Computed values

Q: What does DFT-PBEsol give for the band of the in-plane vibration of H bonded to three Ru (mixed with the up-and-down vibration of H bonded to three Ru; the higher in wavenumber of 2 such; 3 modes per cell) at the reacting site before the step SiH2* → SiH* + H* (earlier: SiH4 dissociates at its bond to H, then the fragment gives H to the face) on pristine Ru(0001) (A_cell = 1.0 nm²) (remark: such values missed their lab check in r2SCAN+rVV10; one H had left the Si atom beforehand, which the equation doesn't show)?
A: The ω_harm (intensity-weighted mean) is 776 cm⁻¹.

Q: What does PBEsol ΔSCF on r²SCAN+rVV10 geometries give for a surface Hf atom (bonded to 6 O, and to Cl of the adsorbate; 1.9 Å below the adsorbate-free surface's top heavy atom; one of 2 alike) beside reacted PCl3 (split into Cl2P (on Hf and O) and Cl (on Hf)) on hydroxylated (-111) surface of monoclinic HfO2 with 2.3 terminal and 2.3 bridging OH groups per nm² (surface coverage 0.76 nm⁻²) (remark: its lab check passed, but had no case like this; other products may be lower; less sure for a transition metal in a compound)?
A: The Hf 4f7/2 CLS relative to the substrate component is 0.02 eV.

Task: estimate the DFT-r2SCAN result for an O atom (neighbours Ga at 1.83 Å (which has 5 O), Ga at 1.86 Å (4 O), Ga at 1.92 Å (4 O); 2.37 Å from the defect) at an O vacancy holding one H (charge -1; as H on metal; the missing O was bonded to 2 Ga and 1 Zn; nearest metals Ga at 1.4 Å, Ga at 1.8 Å, Zn at 2.8 Å, Ga at 3.2 Å and Ga at 3.3 Å) in amorphous Ga-Zn-O with Ga:Zn = 5:1 (remark: such values missed their lab check; a learned potential made the glass; metals trap two of the electrons).
Answer: C_Q (e²qQ/h) of ¹⁷O 5.33 MHz and asymmetry ηQ of the quadrupole coupling tensor 0.29

Q: What does r²SCAN + one-dimensional multiphonon theory with HSE06 coupling give for an aluminum interstitial in α-aluminum(III) oxide (No. 167) (net magnetization 0 μB (q = +3), 1 μB (q = +2)) (remark: one charge is never the lowest (negative U); from an extrapolated curve; other routes probably dominate; such values missed their lab check badly, and real capture can be far faster)?
A: The direct MPE electron capture cross section at 300 K (initial charge +3) is 5.1e-16 cm².